First-principles data

CuSi2P3 (space group Imm2, #44), T = 300 K / r2SCAN / phonon frequency below which 50% of the heat is carried for a grain size of 100 nm 108 1/cm / phonon frequency below which 90% of the heat is carried for a grain size of 100 nm 207 1/cm
RhInBa3O6 (space group R-3c, #167), T = 300 K / r2SCAN / phonon frequency below which 50% of the heat is carried for a grain size of 100 nm 78 1/cm / phonon frequency below which 90% of the heat is carried for a grain size of 100 nm 197 1/cm
BaFeSe2O8 (space group P-1, #2), T = 300 K / r2SCAN+U / phonon frequency below which 50% of the heat is carried for a grain size of 100 nm 59 1/cm / phonon frequency below which 90% of the heat is carried for a grain size of 100 nm 188 1/cm
SnZnMgSe4 (space group I-4, #82), T = 600 K / r2SCAN+rVV10 / phonon frequency below which 50% of the heat is carried for a grain size of 100 nm 40 1/cm / phonon frequency below which 90% of the heat is carried for a grain size of 100 nm 81 1/cm
NiSnTeO6 (space group P-31c), at 300 K / r2SCAN+U / phonon frequency below which 50% of the heat is carried for a grain size of 100 nm 111 1/cm / phonon frequency below which 90% of the heat is carried for a grain size of 100 nm 238 1/cm
CaGe4O9 (space group C2, #5), T = 600 K / r2SCAN / phonon frequency below which 50% of the heat is carried for a grain size of 100 nm 82 1/cm / phonon frequency below which 90% of the heat is carried for a grain size of 100 nm 335 1/cm
Tb2Cu(SO4)2(TeO3)2 (space group P-1), at 300 K / r2SCAN / phonon frequency below which 50% of the heat is carried for a grain size of 100 nm 52 1/cm / phonon frequency below which 90% of the heat is carried for a grain size of 100 nm 268 1/cm
SnCaO2S (space group P4mm, #99), T = 300 K / r2SCAN / phonon frequency below which 50% of the heat is carried for a grain size of 100 nm 103 1/cm / phonon frequency below which 90% of the heat is carried for a grain size of 100 nm 318 1/cm